compound  space group  system  method  remark  result
TaSi2  P3112  -  GAM  -  electronic DOS in a window of about ±0.4 eV centered on the Fermi energy 0.324 states/eV per atom
tetragonal MnAgAl2  P4/mmm  -  HSE06  doubtful: it includes the strain energy of another functional's geometry  formation energy from the elements -0.09 eV atom⁻¹
orthorhombic V5Cu  Cmmm  -  PBEsol  -  lowest optical-branch frequency at the BZ center (negative for an imaginary mode) 141.2 1/cm
monoclinic Al4SeS3Te2  Cm  -  PET-OMAD-S+D3(BJ) (machine-learned potential)  -  B0 29 GPa
tetragonal CaIrSn3(100)  I4mm  7.1 Å thick layer  PBEsol  doubtful: the cells may differ in a second way, such as a distortion that only some of them made, so their differences needn't come from the stated change  vacuum work function 4.14 eV
Pt2Ni2Cu5Al  C2  -  r2SCAN  -  electronic DOS in a window of about ±0.4 eV centered on the Fermi energy 0.512 states/eV per atom
Mo2SSe2Te  -  Sb(Te) in a sheet, doped with 12.5% antimony  PBEsol  -  total magnetic moment per cell 1 μ_B; largest local magnetic moment (spin contribution) 0.180 μ_B
monoclinic K2IrO4  C2/m  Vac(Ir)⁰, 28-atom supercell, referenced to the pure elements  r2SCAN  -  defect formation enthalpy ΔHf 7.61 eV